{"formula": "reaction Ir(C2H4)2(acac)(g) + 47/2 O3(g) → Ir(s) + 9 CO2(g) + 47/2 O2(g) + 15/2 H2O(g)", "case": "acac: acetylacetonate", "xc": "CCSD(T) with measured sublimation enthalpies", "change in enthalpy on reaction, ΔH, at 298 K [eV]": -88.09}